Simulation summary

In at the Σ11 (332)[1-10] symmetric tilt grain boundary in bcc Mo, areal solute density 1/0.93 nm⁻² | DFT-PBEsol (remark: the same calculation in r2SCAN missed its lab check) | segregation energy from a substitutional site in bulk Mo (negative if bound) (most stable site) -0.75 eV